S trapped at a vacancy of Al in Ni3Al (Pm-3m) (S next to 12 Ni) was studied in r2SCAN (remark: run without spin, though r2SCAN would give the crystal moments), where its q_Bader(S) equals -0.56 e and its S Bader volume equals 13.5 Å^3.

The (La_{Hf} + S_{O}) complex in monoclinic HfO₂ (charge -1, on the O site with 3 Hf at 2.04 to 2.14 Å, atom: S with 4 Hf at 2.40 to 3.21 Å, 9 O at 2.64 to 3.08 Å and 1 La at 2.76 Å, part of the defect) was studied in r2SCAN, where its ground-state q_Bader(S) equals -1.15 e.